TaNi in P4/nmm, no. 129 | DFT-r2SCAN | a-axis lattice constant 3.142 Å | cell parameter along the c axis 5.776 Å | D$_{calc}$ 13.96 g/cm³ | mean NN distance 2.570 Å | mean Ta–neighbor distance (14 nearest neighbors) 2.871 Å
Zn$_{2}$MnPN$_{4}$ in Fmm2, no. 42, aluminum-on-zinc substitution, substitution level 1/8 | SevenNet-0 (machine-learned potential) | energy of substitution -2.68 eV
hexagonal yttrium(III) oxide in P$\bar{3}$m1, no. 164 | DD-RSH-CAM | computed width of the largest electronic gap close to E$_{F}$ 7.124 eV | computed gap between the highest occupied and lowest unoccupied levels 7.124 eV [observed: Y2O3 (Ia-3): band gap 5.5 eV]
TiIrGe in P$\bar{6}$2m, no. 189 | MS-PBEl (remark: doubtful: it includes the strain energy of another functional's geometry) | E$_{f}$ -0.78 eV per atom
Pt$_{3}$Pd$_{7}$(100) slab in C2/m, no. 12, t$_{film}$ = 13.7 Å | r2SCAN+SOC | workfunction 4.97 eV
Te$_{2}$Se, free-standing 2D crystal | DFT-PBEsol (remark: doubtful) | ionization potential 5.66 eV
IrCo$_{3}$Ni$_{2}$(11$\bar{2}$0) slab in P3m1, no. 156, t$_{film}$ = 5.1 Å | DFT (LDA) | density of states within about 0.2 eV of the Fermi energy 1.604 states/eV per atom | degree of spin polarisation around E$_{F}$ -50.72 % | largest local magnetic moment (spin contribution) 1.885 Bohr magnetons
Cs$_{2}$MgBr$_{4}$ in I4/mmm, no. 139 | DFT-HSE06 | a-axis lattice constant 5.441 Å | cell parameter along the c axis 17.78 Å | D$_{calc}$ 3.847 g/cm³ | mean NN distance 2.974 Å | min. internuclear distance 2.662 Å
Au$_{4}$Cu$_{3}$(100) slab in I4/mmm, no. 139, t$_{film}$ = 4.4 Å | optPBE-vdW | workfunction 4.88 eV
MgAg$_{2}$SiTe$_{3}$S in Cm, no. 8 | r2SCAN+D4 (remark: doubtful: it includes the strain energy of another functional's geometry) | E$_{f}$ -0.42 eV per atom
IrPt2Ni3Al6 in P4mm, neutral Ir-on-Ni antisite (next to 8 Al), 48-atom cell, from the pure elements | r2SCAN+rVV10 | defect formation energy -0.64 eV
In$_{5}$AlP$_{4}$As$_{2}$ in P$\bar{4}$m2, no. 115, gallium-on-indium substitution (next to 4 As), substitution level 1/20 | r2SCAN+SOC (remark: doubtful: it includes the strain energy of another functional's geometry) | energy of substitution -0.13 eV
Rb$_{2}$Sb$_{2}$Al$_{2}$O$_{7}$(10$\bar{1}$0) slab in P$\bar{3}$m1, no. 164, t$_{film}$ = 14.8 Å | PBEsol+D3(BJ) | electron affinity χ 3.66 eV
K$_{4}$GaBr$_{5}$ in I4, no. 79, neutral missing bromine atom (5-fold site), 30-atom cell, chemical potentials of the pure elements | DFT-r2SCAN | defect formation energy 3.79 eV
InGa$_{5}$Al$_{2}$As$_{8}$ in C2, no. 5 | DFT-r2SCAN | V/N 23.4 Å³/atom
Li$_{2}$SnS$_{2}$Se in Cmc2$_{1}$, no. 36 | DFT-PBEsol | reciprocal of the direction-averaged inverse hole effective mass 0.682 m_e
TiNbRu$_{6}$ in P4/mmm, no. 123, neutral ruthenium-on-niobium antisite, 32 atoms per supercell | DFT-r2SCAN | mean radial displacement of the defect's first coordination shell (positive outward) -0.065 Å | largest atomic shift in the host crystal 0.104 Å
InBP$_{2}$ in R3m, no. 160, germanium-on-indium substitution (site 2 of 2), substitution level 1/8 | OFR2 | density of states within about 0.4 eV of the Fermi energy 0.153 states/eV per atom
Nb$_{2}$NiSi$_{2}$ in Immm, no. 71 | DFT-r2SCAN | density of states within about 0.4 eV of the Fermi energy 0.317 states/eV per atom
silver ferrite, slab cut parallel to the (001) plane, about 10 Å thick, orientation given in the ordered crystal's axes, with copper in place of the outermost silver | DFT-HSE06 | computed band gap 0.00 eV
Ba$_{3}$CaAu$_{2}$O$_{4}$Cl$_{2}$ in Pm, no. 6 | DFT-HSE06 | mean Ba–neighbor distance (3 nearest neighbors) 2.549 Å | mean Ca–neighbor distance (3 nearest neighbors) 2.315 Å
La2IrAg in R-3m, (11-20) surface, 6.3 Å film | vdW-DF-cx (remark: doubtful: the cells may differ in a second way, such as a distortion that only some of them made, so their differences needn't come from the stated change) | specific surface energy 1.26 J/m2
MgNiN in P4/mmm, (110) surface, 6.6 Å film | DFT-r2SCAN | computed band gap 0.00 eV
MgAgF$_{4}$ in P2$_{1}$/c, no. 14 | DFT-PBEsol | a-axis lattice constant 5.697 Å | cell parameter along the b axis 4.899 Å | cell parameter along the c axis 5.671 Å
CaSb$_{2}$F$_{12}$ in C2, no. 5, neutral missing fluorine atom (site 1 of 6), 45 atoms per supercell | HISS | computed width of the largest electronic gap close to E$_{F}$ 3.350 eV | computed gap between the highest occupied and lowest unoccupied levels 2.723 eV | net μ$_{spin}$ per cell 1 Bohr magnetons | largest local magnetic moment (spin contribution) 0.155 Bohr magnetons
TiSnTaS$_{6}$ in Cm, no. 8, free-standing 2D crystal, 2L | r2SCAN+D3(BJ) | energy of cleavage 0.39 J/m2
silver tantalate(101) slab in P4/mbm, no. 127, t$_{film}$ = 6.4 Å | DFT-r2SCAN | electron affinity χ 3.90 eV
Zr$_{3}$Fe$_{2}$Rh(101) slab in P4/mmm, no. 123, t$_{film}$ = 12.0 Å | DFT-r2SCAN | specific surface energy 2.12 J/m2
Y2SnC in P63/mmc, (11-20) surface, 9.0 Å film | DFT (LDA) | workfunction 3.23 eV
ZrNbCGe in P$\bar{3}$m1, no. 164, neutral germanium-on-niobium antisite, 32-atom cell, chemical potentials of the pure elements | DFT-r2SCAN | defect formation energy 4.68 eV
LaYPS in R3m, neutral S vacancy, 52-atom cell, from the pure elements | DFT-PBEsol | defect formation energy 4.72 eV
Ti$_{4}$Co$_{7}$Ge$_{6}$ in Im$\bar{3}$m, no. 229, zinc-on-germanium substitution, substitution level 1/12 | DFT-r2SCAN | density of states within about 0.4 eV of the Fermi energy 0.498 states/eV per atom